Within RPBE, the (010) surface of Cu2HgSnTe3S [Cm] (remark: on the CuTe2 side of (010), next to Cu and Te) is found to have a dissociative adsorption barrier of gas-phase H2 (RPBE) of 1.03 eV, a transition-state energy E_TS for dissociative adsorption of H2 with the RPBE functional of 1.03 eV and an E_ads(dissociated H2, adjacent fragments, RPBE) of 0.69 eV.